DFT results

α-quartz SiO2(0001) with 9.7 geminal silanols per nm², after 9.7 exchanges per nm² of OH for Cl, one impact of a neutral 50 eV Ar atom, incident along the normal, on a line that passes 1.93 Å from Cl 0.7 Å above the top and 0.54 Å from O 1.4 Å below the top, slab at 0 K
functional: r2SCAN molecular dynamics
remark: the slab is thin for this impact; one trajectory, not a mean
kinetic energy of the atoms that stay (at the run's end, after 616 fs): 3.04 eV
gain in potential energy (at the run's end, after 616 fs): 13.14 eV
energy carried off by the damping that stands for the surrounding solid (at the run's end, after 616 fs): 34.08 eV

bare monoclinic HfO2(-111), one impact of a neutral 25 eV Ar atom, incident at 75° from the normal, on a line that passes 1.67 Å from Hf 0.9 Å below the top and 1.94 Å from O 0.4 Å below the top, slab at 0 K
functional: r2SCAN molecular dynamics
remark: the total energy wasn't well conserved; the error in the total energy is over a tenth of the energy lost; one trajectory, not a mean
kinetic energy of the atoms that stay (at the run's end, after 235 fs): 0.97 eV
gain in potential energy (at the run's end, after 235 fs): 0.79 eV
energy carried off by the damping that stands for the surrounding solid (at the run's end, after 235 fs): 0.30 eV

Si(100)-(2×1), with one H on each dimer atom, one impact of a neutral 5 eV H atom, incident along the normal, on a line that passes 1.92 Å from Si 1.2 Å below the top and 0.14 Å from Si 2.5 Å below the top, slab at 0 K
functional: r2SCAN molecular dynamics
remark: one trajectory, not a mean
kinetic energy of the atoms that stay (at the run's end, after 96 fs): 0.43 eV
gain in potential energy (at the run's end, after 96 fs): 0.39 eV
energy carried off by the damping that stands for the surrounding solid (at the run's end, after 96 fs): 0.01 eV